DFT results

Formula	Symmetry	Case	Functional	Remark	Result
baddeleyite-type HfO₂	-	Ta_{Hf}-Si_{Hf} associate, charge 0, spin 1/2, about C1 symmetry, nucleus: O with 1 Si at 1.70 Å and 2 Hf at 2.13 Å, 1.7 Å from the atom with the most spin	r2SCAN on HSE06 geometries	-	oxygen-17 quadrupole coupling constant (QCC) 2.35 MHz; Voronoi spin population of the atom 0.041 electrons
monoclinic ZrO₂	P2₁/c	Oᵢ-Nb_{Zr} associate, charge -2, spin 1/2, about C1 symmetry, nucleus: O with 2 Zr at 2.05 to 2.08 Å and 1 Nb at 2.14 Å, 2.14 Å from the atom with the most spin	r2SCAN on HSE06 geometries	-	oxygen-17 quadrupole coupling constant (QCC) 2.38 MHz; Voronoi spin population of the atom 0.015 electrons
ordered Hf₀.₅Zr₀.₅O₂	Pc	La_{Zr}-C_{O} associate, polar orthorhombic phase, Hf and Zr in alternate (001) planes, charge 0, spin 1/2, on the O site with 1 Hf and 2 Zr at a mean 2.11 Å, about C1 symmetry, nucleus: O with 2 Hf at 2.15 to 2.18 Å and 2 Zr at 2.15 to 2.36 Å, 2.55 Å from the atom with the most spin	PBEsol on HSE06 geometries	the sign means little, as η is near 1	oxygen-17 quadrupole coupling constant (QCC) -1.21 MHz
α-Al2O3	R-3c	Cl on O's site next to Y on Al's site, charge +2, spin 1/2, about C1 symmetry, nucleus: O with 3 Al at 1.87 to 2.00 Å, with the most spin	r2SCAN on HSE06 geometries	-	oxygen-17 quadrupole coupling constant (QCC) -9.51 MHz; Voronoi spin population of the atom 0.585 electrons